Simulation summary

Q: What does r²SCAN give for Co2WAl [No. 123]?
A: The Debye temperature from elastic constants is 530.4 K.

Q: What does PBEsol give for Y2La2ON3 [No. 6]?
A: The Debye temperature from elastic constants is 482.5 K.